First-principles data

At the hybrid DFT (HSE06) level, a neutral Zn-on-Cd antisite (site 2 of 2) in Mg2Cd2Zn3S7 (space group P1) (28-atom cell) shows a mean radial shift ⟨Δr⟩ of the defect's first neighbours (negative if inward) of -0.154 Å and a largest displacement of a host atom of 0.174 Å.

At the DFT-PBEsol level, $\mathrm{Ir_{Co}}$ (6-fold site) in NbCoCu (space group Amm2) (1 of 12 replaced) shows a density of states N(E) averaged over approximately E$_{F}$ ± 0.4 eV of 1.233 states/eV per atom, a spin polarization near E$_{F}$ of -3.04 %, a M$_{tot}$ per cell of 5.213 μ_B and a maximum atom-resolved spin moment of 0.734 μ_B.

According to r2SCAN50, tetragonal germanium(IV) oxide has a calculated largest energy gap near the Fermi level of 7.680 eV and a calculated energy gap between occupied and unoccupied states of 7.680 eV. In the lab, GeO2 (P42/mnm) shows a band gap of 4.68 eV (rutile).

At the HSE06+D3(BJ) level, neutral $\mathrm{V_{S}}$ in Se$_{2}$S (space group P2$_{1}$) (supercell size: 48 atoms, chemical potential limit: S-rich) (remark: doubtful: it includes the strain energy of another functional's geometry) shows a defect formation enthalpy ΔH$_{f}$ of 1.54 eV.

At the hybrid DFT (HSE06) level, a neutral Zr vacancy (next to 2 In and 10 Zr) in Zr7In (space group Fm-3m) (32-atom cell) shows a density of states N(E) averaged over approximately E$_{F}$ ± 0.4 eV of 1.043 states/eV per atom.

At the r2SCAN+rVV10 level, Y$_{3}$CuGa$_{2}$Al$_{3}$ (space group P-62m) shows a density of states N(E) averaged over approximately E$_{F}$ ± 0.2 eV of 0.415 states/eV per atom.

According to DFT (r2SCAN), neutral $\mathrm{Cr_{Ti}}$ in Cr$_{2}$TiHf$_{2}$N$_{5}$ (space group R-3m) (pure-element reservoirs, 40-atom supercell) has a defect formation enthalpy ΔH$_{f}$ of 2.64 eV.

According to BLYP, a neutral C interstitial in TaIrSi (space group Pnma) (24-atom cell, from the pure elements) (remark: doubtful: it includes the strain energy of another functional's geometry) has a defect formation enthalpy ΔH$_{f}$ of 2.45 eV.

According to HSEsol+SOC, the (010) surface of CdGeN2 (space group Pna21) (13.7 Å film) (remark: doubtful: it includes the strain energy of another functional's geometry) has a surface formation energy of 1.70 J/m2.

At the hybrid DFT (HSE06) level, the ZnInAsSe(11-20) surface (space group R3m) (8.3 Å thin film) shows a calculated E$_{gap}$ of 2.02 eV.

At the DFT (r2SCAN) level, La$_{2}$Ir$_{3}$CuP$_{4}$ (space group C222) shows a lattice constant a of 6.004 Å, a length of lattice vector b of 6.005 Å and a unit-cell edge length c of 9.473 Å.

According to DFT-PBEsol, the VPd$_{5}$(010) surface (space group Cmmm) (5.7 Å thin film) has a surface formation energy of 1.69 J/m2.